DFT results

[DD-PBE0] F interstitial in amorphous In-Ga-O (In:Ga = 1:2) (remark: a learned potential made the glass; not checked against measurements; a lower hop is often missed; one hop doesn't show how mobile it is): σ(Ea) over sites, lowest single hop of F, q = -1 = 0.40 eV
[r²SCAN] chlorine incorporated in place of oxygen in an amorphous oxide of In, Ga and Zn in the atomic ratio 1:2:1 (remark: a learned potential made the glass; not checked against measurements; a lower hop is often missed; one hop doesn't show how mobile it is): σ(Ea) over sites, lowest single hop of Cl, q = +1 = 0.30 eV
[r²SCAN] Cl interstitial in amorphous In-Zn-O (In:Zn = 1:2) (remark: a learned potential made the glass; not checked against measurements; a lower hop is often missed; one hop doesn't show how mobile it is; the sites that gave a value needn't be typical): σ(Ea) over sites, lowest single hop of Cl, q = -1 = 0.24 eV
[DD-PBE0] H interstitial in amorphous Sn-Zn-O (Sn:Zn = 2:1) (remark: a learned potential made the glass; not checked against measurements; in r2SCAN it would probably ionise first at most sites; a larger cell would probably lower r2SCAN's barrier at some sites): σ(Ea,min) over sites for a single metal-to-metal H hop, q = -1 = 0.32 eV
[HISS] oxygen vacancy (V_O) in amorphous indium antimony oxide with In:Sb = 5:1 (remark: a learned potential made the glass; not checked against measurements): site-to-site standard deviation of the minimum single-hop vacancy migration barrier, q = +2 = 0.24 eV
[HSE06 (relaxed in HSE06)] Cl-for-O substitution in amorphous Ga-Zn oxide with 2 Ga to every 1 Zn (remark: a learned potential made the glass; not checked against measurements; a lower hop is often missed; one hop doesn't show how mobile it is): σ(Ea) over sites, lowest single hop of Cl, q = +1 = 0.87 eV
[HSE06] interstitial O in non-crystalline InGaZnO4 (remark: a learned potential made the glass; not checked against measurements; it may sooner change its charge at some sites; a lower hop is often missed): standard deviation over sites of the lowest single-hop barrier (charge -2, the spare oxide ion moves on) = 0.31 eV
[HISS] interstitial H in amorphous In-Si-Zn-O with an In:Si:Zn atomic ratio of 3:1:2 (remark: a learned potential made the glass; not checked against measurements; in r2SCAN it would probably ionise first at some sites; a larger cell would probably lower r2SCAN's barrier at some sites): σ of the lowest single-hop energy barrier over sites, metal-bound H → hydroxyl, charge -1 = 0.45 eV
[HSE06] oxygen vacancy (V_O) in amorphous indium titanium oxide with In:Ti = 5:1 (remark: a learned potential made the glass; not checked against measurements): site-to-site standard deviation of the minimum single-hop vacancy migration barrier, q = +2 = 0.34 eV
[HSE06] interstitial H in amorphous In-Nb oxide (In:Nb = 5:1) (remark: a learned potential made the glass; not checked against measurements): standard deviation across sites of the minimum activation energy for a single proton jump to another O, in the +1 charge state = 0.27 eV
[HSE06 (relaxed in HSE06)] an O vacancy in amorphous In-Ta oxide (In:Ta = 5:1) (remark: a learned potential made the glass; not checked against measurements): site-to-site standard deviation of the minimum single-hop vacancy migration barrier, q = +2 = 0.34 eV
[DD-PBE0] H interstitial in amorphous Ga-Sn-O (Ga:Sn = 1:1) (remark: a learned potential made the glass; not checked against measurements; only 5 of 12 sites gave a value): σ of the lowest single-hop energy barrier over sites, metal-bound H → hydroxyl, charge -1 = 0.25 eV
[HSE06] H_i defect in amorphous In-Ga-Sn-Zn oxide (In:Ga:Sn:Zn = 2:1:1:2) (remark: a learned potential made the glass; not checked against measurements): standard deviation across sites of the minimum activation energy for a single proton jump to another O, in the +1 charge state = 0.25 eV
[HSE06 (relaxed in HSE06)] interstitial O in non-crystalline Ga2O3 (remark: a learned potential made the glass; not checked against measurements; it may sooner change its charge at most sites; a lower hop is often missed): standard deviation over sites of the lowest single-hop barrier (charge 0, the O-O bond passes to another pair of O) = 0.24 eV
[DD-PBE0] oxygen vacancy (V_O) in amorphous gallium zinc oxide with Ga:Zn = 5:1 (remark: a learned potential made the glass; not checked against measurements): site-to-site standard deviation of the minimum single-hop vacancy migration barrier, q = +2 = 0.39 eV